Calculated properties

## Hf$_2$MoPd in #225, neutral antisite Pd on the Mo sublattice (PdMo), 32-atom cell
DFT-PBEsol results
density of states N(E) averaged over approximately E$_F$ ± 0.4 eV: 0.612 states/eV per atom

## Ti$_5$TaIr$_2$ in #115
DFT-r2SCAN results
lattice parameter along the a axis: 5.028 angstrom
lattice constant c: 5.005 angstrom

## LaFe3Ge2 in P63/mmc
PBEsol+DMFT results
long-time d-shell moment in the paramagnet (maximum over sites): 2.372 Bohr magnetons
max. d-shell μ$_{inst}$: 2.639 Bohr magnetons

## GaAlAs2 in Cm, neutral As-on-Ga antisite, 40-atom cell
DFT-r2SCAN results
density of states N(E) averaged over approximately E$_F$ ± 0.4 eV: 0.329 states/eV per atom

## Fe$_3$Ir in #59, (100) facet, 8.0 Å film
HISS results
calculated energy band gap: 0.00 eV

## chalcopyrite CdSiAs$_2$, Ca replacing Cd (CaCd), 1 in 8
rev-vdW-DF2 results
calculated largest energy gap near the Fermi level: 0.574 eV
calculated E$_{LUMO}$ − E$_{HOMO}$: 0.574 eV
lab value: undoped CdSiAs2 (chalcopyrite, I-42d): band gap 1.51 eV

## YZr$_4$Ru$_5$ in #123
MACE-MPA-0 (machine-learned potential) results
C$_{44}$: 54.58 GPa
Poisson's ratio (Hill): 0.307
polycrystalline longitudinal sound velocity: 5.509 km/s
speed of sound (shear waves, polycrystal): 2.906 km/s
θ$_D$ from the mean sound velocity: 368.5 K

## Ti$_4$C$_3$S in #194
PBEsol+DMFT results
long-time d-shell moment in the paramagnet (maximum over sites): 0.048 Bohr magnetons
max. d-shell μ$_{inst}$: 1.533 Bohr magnetons

## LuWN$_3$ in #161
DFT-HSE06 results
calculated energy band gap: 2.58 eV

## SiC in P3m1
DD-r2SCANH results
calculated largest energy gap near the Fermi level: 2.972 eV
calculated E$_{LUMO}$ − E$_{HOMO}$: 2.972 eV
lab value: SiC (6H, P63mc): band gap 3.03 eV (0 K, indirect)

## YScPt$_4$Al$_2$ in #187, neutral antisite Al on the Y sublattice (AlY), 32-atom cell, from the pure elements
PET-MAD-S 1.6 (machine-learned potential) results
formation enthalpy: 1.95 eV

## SrCu$_3$O$_4$ in #65, neutral antisite Sr on the Cu sublattice (SrCu) (site 2 of 2), 32-atom cell
DFT-r2SCAN results
remark: doubtful
net spin magnetisation per cell: 3 Bohr magnetons
highest spin moment of any atom: 0.584 Bohr magnetons